First-principles data

| Formula | Space group | Case | Functional | Remark | Result |
|---|---|---|---|---|---|
| Bi3FeO6(110) slab | Cmc2_1, orthorhombic | - | the study of adsorption in HSE06+D4 (starting from r2SCAN's structures) | - | adsorption energy of H by HSE06+D4 -0.57 eV |
| NRh2Zr4(111) slab | Fd-3m, cubic | - | the study of adsorption in HSE06+D4 (starting from r2SCAN's structures) | - | adsorption energy of H by HSE06+D4 -1.30 eV |
| orthorhombic GeSr2(001) slab | - | - | the study of adsorption in HSE06+D4 (starting from r2SCAN's structures) | at this coverage | adsorption energy of H by HSE06+D4 -0.06 eV |
| N6TiZr5(010) slab | Cmcm, orthorhombic | - | the study of adsorption in HSE06+D4 (starting from r2SCAN's structures) | - | adsorption energy of H by HSE06+D4 -1.19 eV; adsorption energy of S by HSE06+D4 -3.41 eV; adsorption energy of H less that of S by HSE06+D4 2.22 eV |
| rhombohedral CuO2Sc(01-12) slab | - | - | the study of adsorption in HSE06+D4 (starting from r2SCAN's structures) | - | adsorption energy of H by HSE06+D4 1.11 eV |
| AsPtSm(10-14) slab | P6_3/mmc, hexagonal | - | the study of adsorption in HSE06+D4 (starting from r2SCAN's structures) | - | adsorption energy of H by HSE06+D4 -1.05 eV; adsorption energy of S by HSE06+D4 -2.32 eV; adsorption energy of H less that of S by HSE06+D4 1.27 eV |
| Hf3Al3C | Fd-3m | (111) surface | the study of adsorption in HSE06+D4 (starting from r2SCAN's structures) | - | adsorption energy of H by HSE06+D4 -1.61 eV |
| CaNb2O4(010) slab | Pbcm, orthorhombic | - | the study of adsorption in HSE06+D4 (starting from r2SCAN's structures) | at this coverage | adsorption energy of H by HSE06+D4 0.59 eV |
| 1T-S2Zr(0001) slab | - | slab: large | the study of adsorption in HSE06+D4 (starting from r2SCAN+rVV10's structures) | at this coverage | adsorption energy of H by HSE06+D4 0.93 eV |
| Au5K3Pb(101) slab | Imma, orthorhombic | - | the study of adsorption in HSE06+D4 (starting from r2SCAN's structures) | - | adsorption energy of H by HSE06+D4 -0.54 eV |
| S4SnSr2(110) slab | Ama2, orthorhombic | - | the study of adsorption in HSE06+D4 (starting from r2SCAN+rVV10's structures) | - | adsorption energy of H by HSE06+D4 0.78 eV |
| ordered GeSe0.5S0.5(010) slab | Pmc2_1, orthorhombic | - | the study of adsorption in HSE06+D4 (starting from r2SCAN+rVV10's structures) | at this coverage | adsorption energy of H by HSE06+D4 1.15 eV |
| half-Heusler AlLiSi(110) slab | - | - | the study of adsorption in HSE06+D4 (starting from r2SCAN's structures) | at this coverage | adsorption energy of H by HSE06+D4 -0.14 eV |
| CuGe2Hf2(001) slab | C2/m, monoclinic | - | the study of adsorption in HSE06+D4 (starting from r2SCAN's structures) | - | adsorption energy of H by HSE06+D4 -0.616 eV |
| BaCoO2 | P3121 | (0001) surface | the study of adsorption in HSE06+D4 (starting from r2SCAN's structures) | - | adsorption energy of H by HSE06+D4 -0.36 eV |
| Cd2SiS4 | I-4 | (001) surface, slab: large | the study of adsorption in HSE06+D4 (starting from r2SCAN's structures) | - | adsorption energy of H by HSE06+D4 0.43 eV |